Computed values

Compound; Space group; Case; Method; Result
Lu1 O4 Pa1; No. 166; -; r2SCAN meta-GGA; mean atomic volume 12.7 Å³ per atom
Sc4Mg4O3; F-43m; -; r2SCAN+rVV10; calculated Eg 0.00 eV
Ca3 Na5 Pd1; No. 189; -; r2SCAN meta-GGA; incompressibility 13 GPa
Ba5 Hg3; No. 193; -; r2SCAN meta-GGA; mean atomic volume 42.8 Å³ per atom
Cd1 Hg2 Te4 Zn1; No. 121; -; r2SCAN+rVV10; incompressibility 45 GPa
ThSi2-type BaGe2; -; spin-orbit: if heavy; r2SCAN meta-GGA; "logarithmic moment ω_log of the Eliashberg spectral function at the r2SCAN level, after any spin-orbit correction 10.3 meV; r2SCAN London penetration depth λL in the clean limit, including any SOC correction 98 nm; ξ0 (clean limit, r2SCAN + any SOC correction) 66 nm; r2SCAN Fermi-surface spread of the superconducting gap Δk, including any spin-orbit correction 31 %; product λ⟨ω²⟩ of EPC constant and mean square phonon frequency in r2SCAN, with any SOC correction 127 meV²"
Ca3LaHfTa3O14; R-3m; -; HSE06 hybrid DFT; E_form -3.29 eV/atom
Li3Cu; Pnma; -; r2SCAN meta-GGA; "crystal density 2.06 g/cm^3; E_hull (compound itself excluded from the hull) 105 meV per atom; cohesive energy (E_coh) 2.07 eV/atom; DOS(EF) 0.31 per eV per atom"